DFT results

1. NiPd<sub>2</sub>Sc<sub>3</sub> (P4/mmm): r2SCAN+SOC atomic volume 17.1 Å^3/atom
2. SnIn<sub>2</sub>Ni<sub>2</sub>Sb (P-4m2): MACE-MPA-0 (machine-learned potential) lowest q = 0 optical phonon frequency ν<sub>opt</sub> (minus sign if imaginary) 63.79 cm-1